DFT results

Calculations on V$_7$W (space group R-3m, no. 166) with r2SCAN yield a V–V nearest-neighbor distance of 2.58 Å and a V–W nearest-neighbor distance of 2.62 Å.
With r2SCAN+rVV10, we obtain for Au$_2$SeBr$_3$ (space group P-1, no. 2) an Au–Se nearest-neighbor distance of 2.40 Å and an Au–Br nearest-neighbor distance of 2.43 Å.
Calculations on CsLi$_2$PuBr$_6$ (space group R3, no. 146) with r2SCAN+rVV10 yield a Li–Br nearest-neighbor distance of 2.70 Å, a Pu–Br nearest-neighbor distance of 2.88 Å and a Cs–Br nearest-neighbor distance of 3.42 Å.
With r2SCAN, we obtain for Y$_6$GaSi$_2$ (space group Immm, no. 71) a Si–Si nearest-neighbor distance of 2.37 Å, an Y–Si nearest-neighbor distance of 2.86 Å and an Y–Ga nearest-neighbor distance of 3.07 Å.
Calculations on C$_{19}$H$_{14}$NOPS (space group P-1, no. 2) with r2SCAN+rVV10 yield a C–H nearest-neighbor distance of 1.08 Å, a C–N nearest-neighbor distance of 1.30 Å, a C–C nearest-neighbor distance of 1.38 Å, a P–O nearest-neighbor distance of 1.49 Å and a C–S nearest-neighbor distance of 1.73 Å.
With r2SCAN, we obtain for Zn12Bi (space group I4/mmm) a Zn–Zn nearest-neighbor distance of 2.58 Å and a Zn–Bi nearest-neighbor distance of 3.17 Å.
Calculations on Nb$_{25}$S$_{48}$ (space group Cm, no. 8) with r2SCAN yield a Nb–S nearest-neighbor distance of 2.38 Å.
With r2SCAN+rVV10, we obtain for SrHf$_4$Te$_8$ (space group C2/m, no. 12) a Hf–Te nearest-neighbor distance of 2.87 Å and a Sr–Te nearest-neighbor distance of 3.23 Å.
With r2SCAN, we obtain for SrSnF$_6$ (space group R-3, no. 148) a Sn–F nearest-neighbor distance of 1.97 Å and a Sr–F nearest-neighbor distance of 2.41 Å.
Calculations on Sc4Ga3Sn (space group Imm2) with r2SCAN yield a Ga–Ga nearest-neighbor distance of 2.59 Å, a Ga–Sn nearest-neighbor distance of 2.72 Å and a Sc–Ga nearest-neighbor distance of 2.79 Å.
Calculations on Mo3CrRh4 (space group I4/mmm) with r2SCAN yield a Cr–Rh nearest-neighbor distance of 2.69 Å, a Mo–Rh nearest-neighbor distance of 2.69 Å and a Mo–Mo nearest-neighbor distance of 2.72 Å.
Calculations on SrSnSe$_2$ (space group R-3m, no. 166) with r2SCAN+rVV10 yield a Sn–Se nearest-neighbor distance of 3.05 Å and a Sr–Se nearest-neighbor distance of 3.10 Å.
With r2SCAN, we obtain for La3Ni2Sn7 (space group Cmmm) a Ni–Sn nearest-neighbor distance of 2.47 Å and a La–Sn nearest-neighbor distance of 3.23 Å.
Calculations on HfTiMoAl (space group P4mm, no. 99) with r2SCAN yield a Ti–Mo nearest-neighbor distance of 2.73 Å, a Ti–Al nearest-neighbor distance of 2.81 Å and a Hf–Mo nearest-neighbor distance of 2.83 Å.
Calculations on Rb$_2$AgF$_4$ (space group I4/mmm, no. 139) with r2SCAN yield an Ag–F nearest-neighbor distance of 2.15 Å and a Rb–F nearest-neighbor distance of 2.74 Å.
Calculations on NiPt3 (space group Imm2) with r2SCAN yield a Ni–Pt nearest-neighbor distance of 2.67 Å and a Pt–Pt nearest-neighbor distance of 2.71 Å.
Calculations on sodalite-type Na$_4$Ga$_3$Ge$_3$O$_{12}$Cl with r2SCAN yield a Ge–O nearest-neighbor distance of 1.75 Å, a Ga–O nearest-neighbor distance of 1.83 Å, a Na–O nearest-neighbor distance of 2.29 Å and a Na–Cl nearest-neighbor distance of 2.67 Å.
With r2SCAN, we obtain for ScFe$_8$Al$_3$ (space group P3m1, no. 156) a Fe–Fe nearest-neighbor distance of 2.35 Å, a Fe–Al nearest-neighbor distance of 2.72 Å and a Sc–Fe nearest-neighbor distance of 2.84 Å.
Calculations on CsCeS$_2$F (space group P2$_1$/m, no. 11) with r2SCAN+rVV10 yield a Ce–F nearest-neighbor distance of 2.13 Å, a Ce–S nearest-neighbor distance of 2.69 Å and a Cs–F nearest-neighbor distance of 2.89 Å.
Calculations on Tl$_2$SrCeS$_4$ (space group P2/m, no. 10) with r2SCAN+rVV10 yield a Ce–S nearest-neighbor distance of 2.69 Å, a Sr–S nearest-neighbor distance of 2.95 Å and a Tl–S nearest-neighbor distance of 3.14 Å.
With r2SCAN, we obtain for Sr$_4$Mg$_3$Zn (space group P4/mmm, no. 123) a Sr–Zn nearest-neighbor distance of 3.42 Å and a Sr–Mg nearest-neighbor distance of 3.61 Å.
With r2SCAN, we obtain for FeRh$_5$Ir$_6$ (space group Immm, no. 71) a Fe–Ir nearest-neighbor distance of 2.68 Å, a Rh–Ir nearest-neighbor distance of 2.68 Å and a Rh–Rh nearest-neighbor distance of 2.69 Å.
Calculations on Rb$_2$TlI$_3$ (space group C2/m, no. 12) with r2SCAN+rVV10 yield a Tl–I nearest-neighbor distance of 3.53 Å and a Rb–I nearest-neighbor distance of 3.59 Å.
Calculations on AgPdSe$_2$ (space group R3m, no. 160) with r2SCAN yield an Ag–Se nearest-neighbor distance of 2.52 Å and a Pd–Se nearest-neighbor distance of 2.54 Å.
Calculations on C16H14CuIN2S3 (space group P-1) with r2SCAN+rVV10 yield a H–C nearest-neighbor distance of 1.08 Å, a N–C nearest-neighbor distance of 1.34 Å, a C–C nearest-neighbor distance of 1.37 Å, a C–S nearest-neighbor distance of 1.71 Å, a N–Cu nearest-neighbor distance of 1.98 Å and a Cu–I nearest-neighbor distance of 2.61 Å.
Calculations on Sr3Ca4Sn3N2 (space group Cmmm) with r2SCAN yield a Sr–N nearest-neighbor distance of 2.43 Å, a Ca–N nearest-neighbor distance of 2.44 Å, a Sn–Sn nearest-neighbor distance of 3.19 Å and a Ca–Sn nearest-neighbor distance of 3.40 Å.
Calculations on Ba$_2$NdIrO$_6$ (space group Fm-3m, no. 225) with r2SCAN yield an Ir–O nearest-neighbor distance of 1.96 Å, a Nd–O nearest-neighbor distance of 2.30 Å and a Ba–O nearest-neighbor distance of 3.02 Å.
Calculations on Na$_2$Ca$_3$Al$_2$F$_{14}$ (space group I2$_1$3, no. 199) with r2SCAN yield an Al–F nearest-neighbor distance of 1.79 Å, a Na–F nearest-neighbor distance of 2.19 Å and a Ca–F nearest-neighbor distance of 2.31 Å.
Calculations on K$_6$Pb$_2$O$_5$ (space group P-1, no. 2) with r2SCAN yield a Pb–O nearest-neighbor distance of 2.15 Å and a K–O nearest-neighbor distance of 2.58 Å.
Calculations on β-Cs$_2$I$_4$O$_{11}$ with r2SCAN yield an I–O nearest-neighbor distance of 1.80 Å and a Cs–O nearest-neighbor distance of 3.17 Å.
Calculations on Sc$_{12}$AgAl$_3$ (space group P4/mmm, no. 123) with r2SCAN yield a Sc–Al nearest-neighbor distance of 3.12 Å, a Sc–Sc nearest-neighbor distance of 3.12 Å and a Sc–Ag nearest-neighbor distance of 3.13 Å.
Calculations on Ni$_2$(SeO$_3$)F$_2$ (space group Pnma, no. 62) with r2SCAN+U yield a Se–O nearest-neighbor distance of 1.71 Å, a Ni–O nearest-neighbor distance of 2.02 Å and a Ni–F nearest-neighbor distance of 2.03 Å.